Computed values

Ni2Al3 (P-3m1), interstitial He, under 1 bar of He, if no compound forms / r2SCAN+rVV10 on rescaled r2SCAN geometries (remark: not checked against measurements) / log10 of the helium solubility (atoms per host atom) at 100 °C: -30.3 / log10 of the helium solubility (atoms per host atom) at 400 °C: -19.9 / log10 of the helium solubility (atoms per host atom) at 800 °C: -15.0
amorphous InGaZnO4 of low density (5.53 g/cm³), O atom (bonded to 2 In, 1 Ga and 1 Zn; 2.89 Å from the defect) at interstitial H (charge +1; as a hydroxyl; nearest metals In at 2.5 Å, In at 2.6 Å, Ga at 2.9 Å, In at 3.2 Å and In at 3.5 Å) / LAK on r2SCAN geometries (remark: such values missed their lab check; a learned potential made the glass) / ¹⁷O C_Q: 0.80 MHz
4H-SiC (P63mc), Ti on Si's site next to interstitial H, on the quasi-cubic site of Si, net spin 1 μB at charge 0 and 0 μB at charge -1, in a metastable form at charge 0 / r²SCAN (remark: one charge is never the lowest (negative U); such values missed their lab check) / reorganization energy in charge state 0, from the optimized geometry of charge state -1: 0.29 eV / HR factor, q = 0, starting at the q = -1 geometry: 5.2 / effective vibrational energy ħΩ of the charge 0 state along the 0/-1 configuration coordinate: 45 meV / reorganization energy in charge state -1, from the optimized geometry of charge state 0: 0.39 eV / HR factor, q = -1, starting at the q = 0 geometry: 6.4 / effective vibrational energy ħΩ of the charge -1 state along the 0/-1 configuration coordinate: 53 meV
monoclinic Ga2O3, Mn_{Ga}, Ga octahedral site, q=+1, 3 unpaired spins, no phonon scattering by free carriers, average over directions / HSE06 (partly with r2SCAN force constants) + T-matrix and Boltzmann transport (remark: the same calculation in r2SCAN missed its lab check on dopants that give free carriers; the defect's scattering is probably a little low; leaves out scattering by the defect's spin or reorientation) / lattice thermal conductivity κL (300 K, 1e17 defects/cm³): 16.2 W/(m K) / phonon thermal conductivity at 300 K and a defect density of 1 × 10¹⁸ cm⁻³: 16.2 W/(m K) / lattice thermal conductivity (LTC) with 1 × 10^19 defects/cm^3 at T = 300 K: 16.2 W/(m K) / kph (300 K, defect conc. 1e20 cm⁻³): 15.5 W/(m K) / lattice thermal conductivity κL (300 K, 1e21 defects/cm³): 12.1 W/(m K)
amorphous indium gallium zinc oxide with an atomic ratio of In:Ga:Zn = 3:2:1, metal with the most spin at an O vacancy holding one H (charge 0; with one electron trapped on metals) / HSE06 on r2SCAN geometries (remark: not checked against measurements; a learned potential made the glass; this method's Ga and In couplings were 30 to 70% too small in two measured radicals; the isotropic part lacks core polarization; such forms are almost never the stable ones; most sites may ionize in a larger cell; some sites have a separate and much higher structure than the next lower charge's) / a_iso(¹¹⁵In), mean of 8 In sites: 3213 MHz / ¹¹⁵In isotropic hyperfine constant A_iso (lowest of the 8 sites at which that atom is In): 1673 MHz / maximum isotropic ¹¹⁵In hyperfine coupling constant among 8 sites where that atom is In: 5352 MHz / A_iso of ¹¹⁵In, 1σ scatter over 8 sites where that is In: 1344 MHz
uncovered (111) face of copper, C atom (in C3H9Si; bonded to 3 H and Si; one of 3 alike) of the adsorbed product of the step SiHMe3 → SiMe3* + H*, at a coverage of 1.14/nm² / PBEsol ΔSCF on r2SCAN+rVV10 geometries (remark: not checked against measurements; the product may have lower forms) / core-level C 1s binding-energy shift (relative to C bonded to 3 H and Si in gaseous SiHMe3, after adding the adsorbate-free surface's work function): -1.49 eV
bare W(100), one impact of a neutral 25 eV He atom, incident along the normal, on a line that passes 1.45 Å from W at the top and 1.70 Å from W at the top, slab at 0 K / r2SCAN+rVV10 on r2SCAN geometries (remark: not checked against measurements; one trajectory, not a mean; too near zero to tell its sign) / net energy change of the relaxed slab plus any departed species at rest, relative to the pristine slab and the free projectile: -0.11 eV
amorphous In-Zn-O with In:Zn = 1:3, O atom (bonded to 2 In and 1 Zn; 3.46 Å from the defect) at an O vacancy holding two H (charge +2; as one H on metal and a hydroxyl; the missing O was bonded to 3 In and 1 Zn; nearest metals Zn at 1.7 Å, In at 2.0 Å, In at 2.6 Å, In at 3.0 Å and In at 3.6 Å) / LAK on r2SCAN geometries (remark: such values missed their lab check; a learned potential made the glass) / ¹⁷O C_Q: 4.28 MHz